DFT results

rev-vdW-DF2 predicts that the reaction Ru(Me-amd)2(CO)2(g) + 2 [Al(CH3)2Cl]2(g) → RuAl2(s) + 2 Al(CH3)Cl2(g) + 2 CH3CHNCH3(g) + CH2NH(g) + HCN(g) + 2 CO(g) + 6 CH3(g) (Me-amd: N,N'-dimethylacetamidinate) (remark: this method missed its lab check, putting depositions too far uphill) has an electronic contribution to the reaction energy of 16.51 eV, a thermodynamic driving force as ΔG of reaction at 200 °C, each gas at 1 bar of 7.65 eV, a thermodynamic driving force as ΔG of reaction at 300 °C, each gas at 1 bar of 6.03 eV and a thermodynamic driving force as ΔG of reaction at 400 °C, each gas at 1 bar of 4.43 eV.
rev-vdW-DF2 predicts that cyclo[CH2CH2CHCHCH2CHCHCH] adsorbed on Rh(211) has a net QTAIM charge on the adsorbate of -0.12 e, a work-function difference between the surface with and without the adsorbate, one adsorbate per 1.07 nm² of -0.93 eV and a highest harmonic vibrational frequency of the adsorbate of 3037 cm⁻¹.